compound; space group; system; experiment; method; remark; ionization potential (IP) [eV]
(001) Ge surface; #96; H-terminated 8.9 Å slab; -; DFT-r2SCAN; -; 5.32
(110) chalcopyrite InCuTe2 surface; -; film thickness 4.4 Å; -; DFT-PBEsol; -; 4.84
(110) zinc blende Si0.5Ge0.5 surface; -; H-terminated 9.9 Å slab; -; HSE06@PBE; -; 4.85
(111) cubic Mg2Ge surface; -; film thickness 3.7 Å; -; PW91; -; 3.56
(001) rutile GeO2 surface; -; film thickness 10.2 Å; -; DFT-PBE; -; 6.97
BiSc3S2Se2Te2; -; 2D form; -; DFT (LDA); doubtful; 5.85
In6Se5S; Cm; sheet, 2 layers; -; rev-vdW-DF2; doubtful; 5.93
Ga3AlN4; P3m1; (11-20) surface, 7.9 Å film; -; PBE0@PBE; -; 7.01
GaS; -; neutral vacancy on the sulfur sublattice (VS) in a sheet, 36-atom supercell; -; HSE06@PBE; -; 6.09
karrooite (Ti2MgO5); -; (001) surface, film thickness 9.9 Å; -; DFT-PBE; -; 6.11
(110) ScYN2 surface; #123; film thickness 9.5 Å; -; HSE03; -; 3.60
tetragonal YOF; P4/nmm; (100) surface, 9.5 Å film; -; revTPSS; -; 4.81
(11-20) Sn2Mg2As3 surface; #160; film thickness 8.1 Å; -; DFT-r2SCAN; -; 4.48
ordered W0.5Mo0.5S2; #8; 2D form, thickness of 2 layers; -; vdW-DF-cx; doubtful; 5.40
(100) TiSiO4 surface; #65; film thickness 12.6 Å; -; TPSS; -; 7.64
(001) B1 BaO surface; -; film thickness 16.8 Å; BaO (Fm-3m): ionisation energy 5 eV (photoemission threshold); DFT-PBEsol; -; 3.16
CuPt-ordered In2PAs; R3m; (11-20) surface, 4.2 Å film; -; DFT-PBEsol; -; 5.25
BiSbTe3; -; 2D form; -; DFT (LDA); -; 5.45
(11-20) R8 Si surface; -; H-terminated 7.1 Å slab; -; LAK; -; 5.12
(11-20) Mg3SSe2 surface; #156; film thickness 6.2 Å; -; HSE06@PBE; -; 6.61
Zn3O2S; Imm2; (100) surface, 3.5 Å film; -; HSE06@PBE; -; 7.54
(001) rutile-type ZrO2 surface; -; film thickness 8.1 Å; -; LAK; -; 5.48
Pt2SnS2TeSe3; -; 2D form; -; LAK; doubtful; 5.92
CdCl2; R-3m; sheet, 3 layers; -; HSE06@PBE; -; 8.94
(11-20) Sn4GeSeTe4 surface; #160; film thickness 6.5 Å; -; AM05; -; 4.42
rhombohedral Sb2Te3; R-3m; sheet, 3 layers; -; DFT (LDA); -; 4.96
(110) cubic AlN surface; #216; film thickness 18.5 Å; AlN (P63mc): ionisation energy 9.5 eV (air-exposed epitaxial film, unchanged after sputter and anneal, synchrotron ARUPS); HSE06@PBE; -; 6.58
(11-20) PdCs2C2 surface; #164; film thickness 8.6 Å; -; DFT-PBE; -; 2.40
SnS2; -; 2D form; -; DFT-PBE; -; 6.81
(11-20) MgBeO2 surface; #156; film thickness 6.1 Å; -; HSE06@PBE; -; 6.97
AuHO2; #31; 2D form, number of layers: 1; -; DFT (LDA); doubtful; 6.82
(001) PdSr2O3 surface; #71; film thickness 19.1 Å; -; DFT-r2SCAN; -; 2.92